Calculated properties

* rhombohedral Pb4CdS2Se3 (R3m), under 4 GPa pressure: DFT-HSE06 calculated direct gap Eg,dir 0.750 eV
* monoclinic C8H18N2O4 (C2/m), under 2 GPa pressure: GW (G0W0 from r2SCAN) calculated direct gap Eg,dir 8.083 eV
* rhombohedral NaBrF2 (R-3m), -3.6% (0001) biaxial strain, out-of-plane dimension fixed: DFT-HSE06 calculated direct gap Eg,dir 3.055 eV, median optical transition energy 11.09 eV, strain energy Es 10.08 meV per atom, mean in-plane normal stress in the tension-positive convention -2.346 GPa
* triclinic K2Sb2SSe3 (P1), under 4 GPa pressure: DFT-HSE06 calculated direct gap Eg,dir 1.686 eV, hole effective mass mh* harmonically averaged over directions 0.487 m₀